Task: estimate the PBEsol on HSE06 geometries result for the Pt_Ga defect in GaAs (charge -2, spin 1/2, about Cs symmetry, nucleus: As with 1 Pt at 2.42 Å and 3 Ga at 2.43 to 2.44 Å, 2.42 Å from the atom with the most spin).
Answer: net spin on the atom (in its Voronoi cell) 0.153 electrons

Q: What does transition-state theory on HSE06-D3(BJ)//r2SCAN+rVV10 give for the etch step (*Si)(*SiH)2Si• + CF4(g) → (*Si)(*SiH)2SiF + CF3(g) (the dangling bond taking F from CF4) on H-covered Si(110) with one adatom bound to each topmost Si (1.25 nm² cell) (remark: this method missed its lab check on barriers; semilocal DFT tends to lower or remove radicals' barriers)?
A: The log10 of the rate of crossing the barrier in s⁻¹ (from the gas at 1 Torr, per free site, 25 °C) is -21.4, the log10 of the rate of crossing the barrier in s⁻¹ (from the gas at 1 Torr, per free site, 250 °C) is -10.7, the log10 of the rate of crossing the barrier in s⁻¹ (from the gas at 1 Torr, per free site, 600 °C) is -4.8 and the log10 of the rate constant of crossing the barrier in s⁻¹ (from the adsorbed state, 25 °C) is -13.0.

Q: What does LAK ΔSCF on r2SCAN geometries give for a Ga atom (with a share of the trapped electrons; neighbours O at 1.95, 1.98, 2.05 and 2.15 Å; nearest metal Zn at 2.75 Å; 1.56 Å from the defect) at an O vacancy with one H 3.0 Å away (charge -1; as H on metal; the missing O was bonded to 1 Ga and 2 Zn; the metals nearest to the vacant site are Ga at 1.6 Å, Zn at 1.7 Å, Zn at 2.0 Å, Zn at 3.0 Å and Zn at 3.2 Å) in amorphous oxide with a metal composition of In:Ga:Zn = 5:1:3 (remark: not checked against measurements; a learned potential made the glass; it may ionize in a larger cell; metals trap two of the electrons, and in HSE06 such forms are almost never as stable as charge +1; without the cell's charged background, about 0.2 eV higher per unit of positive charge)?
A: The core-level Ga 2p binding-energy shift (relative to its element's mean in the defect-free film) is -0.15 eV.

Task: estimate the HSE result for the W_In defect in InGaZnO4 [P2/m] (Ga and Zn ordered in rows, charge +2, spin 1/2, on the In site with 6 O at a mean 2.19 Å, about Ci symmetry, nucleus: O with 1 Ga at 1.97 Å and 3 In at 2.17 to 2.27 Å, 3.95 Å from the atom with the most spin, mean of 2 alike) (remark: sensitive to the k-mesh).
Answer: isotropic ¹⁷O hyperfine coupling a -6.42 MHz, axial ¹⁷O hyperfine coupling b (A∥ = a + 2b) -1.11 MHz, quadrupole coupling eQVzz/h of ¹⁷O -1.65 MHz, field-gradient asymmetry η 0.41, net spin on the atom (in its Voronoi cell) 0.006 electrons and net s spin on the atom (in its PAW sphere) 0.001 electrons

Q: What does HSE06 ΔSCF give for a Hf atom (bonded to 6 O at 1.99 to 2.15 Å; 3.7 Å from the defect's centre; 3.3 Å into the amorphous Hf0.5Zr0.5O2 from the interface) at interstitial H (charge +1; 4.6 Å into the amorphous Hf0.5Zr0.5O2 from the interface) in a stack of non-crystalline Hf0.5Zr0.5O2 layer over a non-crystalline SiO2 underlayer (remark: atoms' shifts narrowly missed their lab check; one small model of the interface; the frozen core made Hf's shifts 21% too large in test molecules)?
A: The core-level Hf 4f binding-energy shift (relative to the same atom without the defect) is 0.21 eV.

Task: estimate the optB88-vdW//rev-vdW-DF2 result for the reaction Mo(N(CH3)2)3* → Mo(N(CH3)2)2* + N(CH3)2* on Mo/Si-terminated tetragonal MoSi2(110) (remark: the same calculation in rev-vdW-DF2 missed its lab check).
Answer: activation barrier from the adsorbed reactant 0.88 eV

Task: estimate the RPBE//r2SCAN+rVV10 result for the reaction O(surface) + 1/2 S2(g) → S(surface) + 1/2 O2(g) on initially bare rutile TiO2(110), after replacing 5.2 O per nm² by S (1.15 nm² cell) (remark: not checked against measurements; sensitive to the slab's thickness).
Answer: mean reaction energy (from zero up to this coverage) 2.45 eV

Task: estimate the r2SCAN+rVV10 result for an O vacancy near the interface of HfO2/SiO2 on Si(001) (model 2) (0.5 Å into the amorphous SiO2 from interface 1, the upper (001) face of Si against SiO2, total charge 0, reaction: Si-Si + H2O → Si-OH + H-Si) (remark: one path at one site in one model; the bonds that change differ from those named; not checked against measurements).
Answer: forward barrier 2.43 eV, reverse barrier 2.38 eV and reaction energy (final less initial state) 0.05 eV

Q: What does PBEsol ΔSCF on HSE06 geometries give for a Zn atom (bonded to 1 N at 1.88 Å and 2 O at 1.96 to 2.11 Å; bonded to the added N; 2.8 Å into the amorphous InGaZn4O7 from the interface) at an O vacancy with added N (charge -1; 2.1 Å into the amorphous InGaZn4O7 from the interface) in a stack of non-crystalline Al2O3 layer over a non-crystalline InGaZn4O7 underlayer (remark: atoms' shifts narrowly missed their lab check; one small model of the interface)?
A: The core-level Zn 2p binding-energy shift (relative to the mean line inside the amorphous InGaZn4O7 without the defect) is -0.33 eV, the initial-state part of the Zn 2p shift (relative to the mean line inside the amorphous InGaZn4O7 without the defect) is -0.15 eV and the final-state (screening) part of the Zn 2p shift (relative to the mean line inside the amorphous InGaZn4O7 without the defect) is -0.18 eV.

Q: What does HSE give for the Sr_Mg defect in MgZnSe2 [P-4m2] (an ordered alloy, with the pure elements as reservoirs) (remark: not checked against measurements)?
A: The formation energy with Fermi level in mid gap is -0.17 eV, the most stable charge with Fermi level in mid gap is 0.00 e and the formation energy with Fermi level at valence band top (charge 0) is -0.17 eV.

Task: estimate the HSE06 on r2SCAN geometries result for α-Ga2O3 (R-3c) with F on 4.17% of the O sites (2.6×10²¹ cm⁻³) (periodic array of neutral dopants, at the undoped r2SCAN lattice, no spin-orbit coupling) (remark: this method missed its lab check).
Answer: computed change in the band gap (undoped host with as many electrons in jellium) -0.249 eV, optical effective mass (undoped host with as many electrons in jellium) 0.492 m_e and unscreened plasma energy (undoped host with as many electrons in jellium) 2.70 eV

Task: estimate the harmonic transition-state theory on rev-vdW-DF2 result for Ir(acac)(CO)2* → Ir(acac)(CO)* + CO* on the Ir(100) surface (acac: acetylacetonate) (remark: this method missed its lab check on barriers; the barrier may be too low, as DFT didn't follow the whole path; it probably has a faster way to split).
Answer: log10 of the forward rate constant in s⁻¹ (200 °C) 12.7, log10 of the forward rate constant in s⁻¹ (300 °C) 12.9, log10 of the forward rate constant in s⁻¹ (400 °C) 13.1, log10 of the backward rate constant in s⁻¹ (300 °C, per site at unit coverages) 6.4 and log10 of the reaction probability per collision from the gas (300 °C) 0.0

Task: estimate the r2SCAN+rVV10 result for a single Ni adatom on Rh(100) (remark: this method missed its lab check on barriers).
Answer: hopping diffusion barrier in the easiest direction 0.839 eV

Task: estimate the r2SCAN+rVV10 result for the reaction Ge-O + NH3 → Ge-NH2 + H-O of one molecule with one Ge-O bond in amorphous-phase GeO2 (mean over 3 typical bonds) (remark: barely checked against measurements; a learned potential made the glass; probably about 0.2 eV too low, to judge by coupled cluster on molecules; at some sites the attacked bond doesn't fully break; a higher saddle may lie on the way; at some sites it includes a lasting rearrangement of the glass; at some sites a higher saddle may lie on the way).
Answer: transition-state energy (relative to the free gas and the empty glass) 0.81 eV

Q: What does rev-vdW-DF2 give for the band of the O-H stretch of hydrogen-bonded OH bonded to Si (the higher in wavenumber of 2 such; one mode per cell) at the reacting site after the step Mg-O-H* + Hf(NMe2)4 → Mg-O-Hf(NMe2)3* + HNMe2 (earlier: MgCp2 binds at O-H and loses Cp as CpH, then H2O replaces the grafted group's Cp with OH, releasing CpH) on α-cristobalite SiO2(101) surface with 4.9 single silanol groups per nm² (1.6 nm² cell) (remark: such values missed their lab check in r2SCAN+rVV10; the product may have lower forms)?
A: The harmonic wavenumber is 3455 cm-1.

Task: estimate the PBE0-D3(BJ)/SMD//B3LYP-D4 result for the oxidation of SiF3-H at the Si-H bond by aqueous H2O2 in the presence of NH3 (3 further explicit waters, etchant at 1 mol/L, its parts already together, multistep oxidation) (remark: this method missed its lab check).
Answer: Gibbs energy barrier at 25 °C (largest rise from the reactants or any minimum reached first, even off the path) 74.0 kJ/mol and log10 of the Eyring rate per bond in s⁻¹ (25 °C, 1 mol/L of preassociated etchant) -0.2

Q: What does optB88-vdW//rev-vdW-DF2 give for the reaction Al(CH3CH(CH2)CH3)(dmap)* → Al(dmap)* + CH3CH(CH2)CH3* on Al/Cu-terminated θ-CuAl2(101) (dmap: 1-dimethylamino-2-propoxide) (remark: this method puts whole depositions too far uphill)?
A: The reaction energy (each species adsorbed separately) is 0.24 eV.

Q: What does r²SCAN give for PtAl2 [Fm-3m] (fluorite-type structure, in compression along [111], other stresses relaxed)?
A: The true compressive stress (at 0.8% compressive strain) is 1.10 GPa, the true compressive stress (at 2% compressive strain) is 2.65 GPa, the true compressive stress (at 4% compressive strain) is 5.63 GPa and the true compressive stress (at 6% compressive strain) is 8.92 GPa.

Q: What does GGA-PBEsol give for the band of the wag of CH2 bonded to C and Si (mixed with the bend of NH bonded to two Si; one mode per cell) at the reacting site after the step N-H* + Si(nPr)(OMe)3 → N-Si(nPr)(OMe)2* + MeOH on β-Si3N4(0001) surface terminated with 6.0 NH2 and 6.0 NH per nm² (1.5 nm² cell) (remark: not checked against measurements; the product may have lower forms; rough, from few k-points)?
A: The infrared intensity (per cell, summed over both in-plane directions) is 62 km/mol.

Task: estimate the ωB97M-V/C-PCM//B3LYP-D4 result for Ti–O bond cleavage in the titanium silicate cluster model Ti(OSiH3)2(OH)–OSiH3 by HF with H3O⁺ in aqueous solution (3 further explicit waters, etchant at 1 mol/L, its parts already together, a path on which the metal first binds the new group) (remark: this method missed its lab check; the metal has fewer neighbors than in many solids, so may react far more easily than its film; the metal may hold too few waters; ωB97M-V's barriers on metals are below measured ones; forms with a further bridge, which can be much lower, were left out).
Answer: Gibbs energy barrier at 25 °C (largest rise from the reactants or any minimum reached first) 37.2 kJ/mol and log10 of the Eyring rate per bond in s⁻¹ (25 °C, 1 mol/L of preassociated etchant) 6.3

Task: estimate the LAK ΔSCF on r2SCAN geometries result for an O atom (neighbours Ga at 1.84 Å (which has 4 O), Ga at 1.92 Å (3 O), Zn at 1.98 Å (5 O); 2.86 Å from the defect) at an O vacancy holding one H (charge -1; as H on metal; the missing O was bonded to 1 Ga and 2 Zn; nearest metals Ga at 1.6 Å, Zn at 1.7 Å, Zn at 2.3 Å, Zn at 3.1 Å and Zn at 3.2 Å) in amorphous oxide with a metal composition of In:Ga:Zn = 1:1:4 (remark: not checked against measurements; a learned potential made the glass; metals trap two of the electrons, and in HSE06 such forms are almost never as stable as charge +1; without the cell's charged background, about 0.2 eV higher per unit of positive charge).
Answer: core-level O 1s binding-energy shift (relative to its element's mean in the defect-free film) -0.04 eV

Q: What does G0W0@ωB97X-D3(BJ)//ωB97X-D3(BJ) give for gaseous MoCl5(hmds) (name: (bis(trimethylsilyl)amido)pentachloromolybdenum) (remark: not checked against measurements)?
A: The binding energy of occupied level 25 (counted from the highest, with levels of like energy grouped) is 23.9 eV, the binding energy of occupied level 26 (counted from the highest, with levels of like energy grouped) is 24.2 eV, the binding energy of occupied level 27 (counted from the highest, with levels of like energy grouped) is 24.6 eV and the binding energy of occupied level 28 (counted from the highest, with levels of like energy grouped) is 25.7 eV.

Task: estimate the r2SCAN+rVV10 result for the reaction Si-CH3 + CH3OH → Si-OCH3 + CH4 of one molecule with one Si-CH3 bond in a-SiC:H with 42 at.% H (modeled as Si40C44H60) (at one 1.89 Å bond picked for a low product, with the attacked Si bonded to 4 C, and the leaving C to 3 H and 1 Si at angles of 104°, 109° and 122° to the bond, in the product) (remark: the glass is a bond-switching model).
Answer: Bader charge of the attacked Si 2.92 e and Bader charge of the molecule's O -1.40 e

Task: estimate the r2SCAN+rVV10 result for a shorted capacitor of polar (Pca21) Hf0.5Zr0.5O2 (001) between O-ended RuO2(100) electrodes (8 cation planes thick, ordered alloy, rutile RuO2 strained to fit the film, abrupt single-domain model, polarization counted from cubic fluorite, with 1 O removed for each outermost cation at its top interface, polarized toward the top interface, planes counted from the interface that the polarization points away from) (remark: not checked against measurements; an electrode reconstructed).
Answer: out-of-plane polar cation-anion offset in cation plane 2 0.19 Å, out-of-plane polar cation-anion offset in cation plane 3 0.23 Å, out-of-plane polar cation-anion offset in cation plane 4 0.23 Å, out-of-plane polar cation-anion offset in cation plane 5 0.24 Å, out-of-plane polar cation-anion offset in cation plane 6 0.24 Å and out-of-plane polar cation-anion offset in cation plane 7 0.24 Å

Task: estimate the HSE06 on r2SCAN geometries result for a Ga atom (bonded to 4 O; 1.70 Å from the defect) at an O vacancy (charge +2; the missing O was bonded to 3 Ga; nearest metals Ga at 1.7 Å, Ga at 2.1 Å, Ga at 2.2 Å, Ga at 2.5 Å and Ga at 3.3 Å) in In-Ga-O in the amorphous phase (In:Ga at. ratio 1:5) (remark: such values missed their lab check; a learned potential made the glass; the sign means little, as η is near 1).
Answer: quadrupole coupling C_Q of ⁷¹Ga 13.4 MHz

Q: What does G0W0@ωB97X-D3(BJ)//ωB97X-D3(BJ) give for gaseous La(OMe)2 (name: dimethoxolanthanum) (remark: not checked against measurements)?
A: The binding energy of occupied level 1 (counted from the highest, with levels of like energy grouped) is 5.1 eV, the binding energy of occupied level 2 (counted from the highest, with levels of like energy grouped) is 9.9 eV, the binding energy of occupied level 3 (counted from the highest, with levels of like energy grouped) is 10.1 eV, the binding energy of occupied level 4 (counted from the highest, with levels of like energy grouped) is 13.8 eV, the binding energy of occupied level 5 (counted from the highest, with levels of like energy grouped) is 14.2 eV and the binding energy of occupied level 6 (counted from the highest, with levels of like energy grouped) is 14.9 eV.

Task: estimate the RPBE result for Ru segregant at the N-terminated Mo(110)/WC-type TaN(0001) coincidence interface (one solute atom per 1.05 nm², matched at 15:14 surface cells, rotated by 0.4°, TaN strained by 1.4% and -0.7%) (remark: the same calculation in r2SCAN missed its lab check; an idealized interface, with no sites tried inside the TaN; the fracture surfaces are metastable).
Answer: Rice-Wang change in the work of separation per solute atom (negative if embrittling) (solute on the TaN fracture surface) 1.00 eV

Task: estimate the r²SCAN result for an O atom (bonded to 3 Ga; to 4 Ga without the defect; 2.82 Å from the defect) at interstitial H (charge +1; as a hydroxyl; nearest metals Ga at 2.3 Å, Ga at 2.4 Å, Ga at 2.7 Å, Ga at 2.7 Å and Ga at 3.0 Å) in Ga2O3 with an amorphous structure (remark: not checked against measurements; a learned potential made the glass; without the cell's charged background, about 0.2 eV higher per unit of positive charge; with the core hole its sign may differ).
Answer: initial-state O 1s binding-energy shift (relative to its element's mean in the defect-free film) 0.20 eV and initial-state O 1s binding-energy shift (relative to the same atom without the defect) 0.32 eV

Q: What does r2SCAN on HSE06 geometries give for vanadium (V, which isn't a vacancy) on Hf's site in monoclinic HfO2 [P21/c] (charge 0, spin 1/2, about C1 symmetry, nucleus: Hf with 7 O at 2.03 to 2.26 Å, 3.19 Å from the atom with the most spin)?
A: The net spin on the atom (in its Voronoi cell) is 0.001 electrons.

Q: What does r²SCAN give for a Zn atom (with a share of the trapped electrons; neighbours O at 1.93, 2.02 and 2.14 Å; nearest metal Zn at 2.36 Å; 4.3 Å from the defect) at interstitial H (charge -1; as a hydroxyl; nearest metals Zn at 2.3 Å, In at 2.5 Å, Ga at 2.8 Å, In at 3.0 Å and Zn at 3.2 Å) in amorphous In-Ga-Zn oxide (In:Ga:Zn = 5:1:6) (remark: a learned potential made the glass; it may ionize in a larger cell; metals trap two of the electrons, and in HSE06 such forms are almost never as stable as charge +1; includes a lasting rearrangement of the glass)?
A: The gain of s electrons in the atom's sphere (relative to the same atom without the defect) is 0.08.

Q: What does r²SCAN give for Ag diffusion by exchange with a vacancy in HfC [Fm-3m] (on Hf's site, paired with a vacancy of Hf, rich limits set by the pure elements or spontaneous vacancies, ignoring other compounds) (remark: this method missed its lab check; an upper bound; a lower path may be missing; diffusion in real samples may be far faster)?
A: The activation energy of diffusion with equilibrium vacancies (Hf-rich) is 11.60 eV and the activation energy of diffusion with equilibrium vacancies (C-rich) is 10.16 eV.

Task: estimate the r²SCAN result for amorphous Ru72B28 with one added Au atom (relaxed from the largest voids, mean over sites) (remark: a learned potential made the glass).
Answer: Bader charge of Au (at the easiest hop's saddle) -0.39 e, Bader volume of Au (at the easiest hop's saddle) 16.9 Å³, magnetic moment of Au (at the easiest hop's saddle) 0 μB and distance from Au to its nearest atom (at the easiest hop's saddle) 2.27 Å